DFT results

According to r2SCAN, Cu<sub>3</sub>Ta<sub>5</sub> (space group No. 140) has a theoretical density of 14.41 g cm⁻³, an energy of cohesion of 6.26 eV atom⁻¹ and a total DOS at the Fermi energy of 0.948 per eV per atom. According to r2SCAN, Au<sub>4</sub>Ge<sub>5</sub>P<sub>3</sub> (space group No. 1) has a theoretical density of 8.34 g cm⁻³, a formation energy ΔE<sub>cp</sub> relative to the most competing phases of 42 meV/atom, an energy of cohesion of 3.70 eV atom⁻¹ and a total DOS at the Fermi energy of 0.23 per eV per atom. According to r2SCAN+rVV10, BeF<sub>4</sub>Sn (space group No. 143) has a theoretical density of 3.92 g cm⁻³ and an energy of cohesion of 4.75 eV atom⁻¹. At the r2SCAN level, Laves phase Cu<sub>3</sub>Mg<sub>2</sub>Si shows a theoretical density of 5.30 g cm⁻³, a formation energy ΔE<sub>cp</sub> relative to the most competing phases of -74 meV/atom, an energy of cohesion of 3.54 eV atom⁻¹ and a total DOS at the Fermi energy of 0.20 per eV per atom. According to r2SCAN, C<sub>17</sub>Ta<sub>36</sub> (space group No. 164) (non-spin-polarized) has a theoretical density of 15.01 g cm⁻³, an energy of cohesion of 8.49 eV atom⁻¹ and a total DOS at the Fermi energy of 0.38 per eV per atom. At the r2SCANh level, AlFe<sub>2</sub>V (space group No. 123) shows a theoretical density of 6.16 g cm⁻³ and a formation energy ΔE<sub>cp</sub> relative to the most competing phases of 85 meV/atom. At the r2SCAN level, S<sub>4</sub>Zr<sub>3</sub> (space group No. 65) shows a theoretical density of 4.84 g cm⁻³, a formation energy ΔE<sub>cp</sub> relative to the most competing phases of 54 meV/atom, an energy of cohesion of 5.94 eV atom⁻¹ and a total DOS at the Fermi energy of 0.48 per eV per atom. According to r2SCAN, Al<sub>12</sub>Ga (space group No. 2) has a theoretical density of 3.14 g cm⁻³, a formation energy ΔE<sub>cp</sub> relative to the most competing phases of 15 meV/atom, an energy of cohesion of 3.52 eV atom⁻¹ and a total DOS at the Fermi energy of 0.36 per eV per atom. According to r2SCAN, Ba₄ErRu₃O₁₂ (space group C2/m, #12) has a theoretical density of 6.98 g cm⁻³ and a formation energy ΔE<sub>cp</sub> relative to the most competing phases of 2 meV/atom. According to PBEsol, Y4GaZrS4 (space group I4/m) has a theoretical density of 5.26 g cm⁻³, a formation energy ΔE<sub>cp</sub> relative to the most competing phases of 84 meV/atom and a total DOS at the Fermi energy of 0.40 per eV per atom. At the r2SCAN+U level, AlKNi<sub>2</sub>O<sub>6</sub> (space group No. 162) shows a theoretical density of 3.57 g cm⁻³ and a formation energy ΔE<sub>cp</sub> relative to the most competing phases of 19 meV/atom. At the r2SCAN level, Ba<sub>3</sub>CdO<sub>9</sub>Ru<sub>2</sub> (space group No. 194) shows a theoretical density of 6.62 g cm⁻³, a formation energy ΔE<sub>cp</sub> relative to the most competing phases of -42 meV/atom and an energy of cohesion of 5.10 eV atom⁻¹. According to r2SCAN+U, MnAu2TeO6 (space group C2) has a theoretical density of 7.94 g cm⁻³ and a formation energy ΔE<sub>cp</sub> relative to the most competing phases of 42 meV/atom. According to r2SCAN+rVV10, SiTeSe (space group Cc) has a theoretical density of 4.40 g cm⁻³, a formation energy ΔE<sub>cp</sub> relative to the most competing phases of 20 meV/atom and an energy of cohesion of 3.61 eV atom⁻¹. At the r2SCAN level, AuNb<sub>2</sub>W (space group No. 129) shows a theoretical density of 13.64 g cm⁻³, an energy of cohesion of 6.15 eV atom⁻¹ and a total DOS at the Fermi energy of 0.586 per eV per atom. At the r2SCAN level, Cu<sub>2</sub>O<sub>3</sub>Si (space group No. 17) shows a theoretical density of 3.49 g cm⁻³, a formation energy ΔE<sub>cp</sub> relative to the most competing phases of 135 meV/atom and an energy of cohesion of 5.13 eV atom⁻¹. According to r2SCAN+rVV10, N<sub>3</sub>NaSi<sub>2</sub> (space group No. 44) has a theoretical density of 3.17 g cm⁻³, a formation energy ΔE<sub>cp</sub> relative to the most competing phases of 99 meV/atom and an energy of cohesion of 5.37 eV atom⁻¹. According to r2SCAN+D4, Pt<sub>13</sub>Te<sub>15</sub> (space group No. 160) has a theoretical density of 11.39 g cm⁻³, a formation energy ΔE<sub>cp</sub> relative to the most competing phases of 44 meV/atom and a total DOS at the Fermi energy of 0.42 per eV per atom. At the PBEsol level, Al<sub>2</sub>MgRu<sub>2</sub> (space group No. 139) shows a theoretical density of 6.50 g cm⁻³, a formation energy ΔE<sub>cp</sub> relative to the most competing phases of 130 meV/atom and a total DOS at the Fermi energy of 0.54 per eV per atom. According to r2SCAN, CoPt<sub>2</sub> (space group No. 194) has a theoretical density of 17.50 g cm⁻³, a formation energy ΔE<sub>cp</sub> relative to the most competing phases of 58 meV/atom, an energy of cohesion of 5.46 eV atom⁻¹ and a total DOS at the Fermi energy of 0.80 per eV per atom. According to r2SCAN, Mg<sub>2</sub>Zn (space group No. 147) has a theoretical density of 3.28 g cm⁻³, a formation energy ΔE<sub>cp</sub> relative to the most competing phases of 36 meV/atom, an energy of cohesion of 1.68 eV atom⁻¹ and a total DOS at the Fermi energy of 0.33 per eV per atom. At the r2SCAN level, CaGeLu<sub>2</sub>Rh<sub>2</sub>Si<sub>2</sub> (space group No. 36) shows a theoretical density of 8.03 g cm⁻³, a formation energy ΔE<sub>cp</sub> relative to the most competing phases of 63 meV/atom, an energy of cohesion of 5.33 eV atom⁻¹ and a total DOS at the Fermi energy of 0.49 per eV per atom. According to r2SCAN, Ac<sub>4</sub>Bi<sub>2</sub>O (space group No. 139) has a theoretical density of 9.36 g cm⁻³, a formation energy ΔE<sub>cp</sub> relative to the most competing phases of 185 meV/atom, an energy of cohesion of 4.50 eV atom⁻¹ and a total DOS at the Fermi energy of 0.47 per eV per atom. According to r2SCAN+rVV10, AlSi<sub>12</sub>C<sub>12</sub>NH (space group No. 164) has a theoretical density of 3.12 g cm⁻³ and a formation energy ΔE<sub>cp</sub> relative to the most competing phases of 29 meV/atom.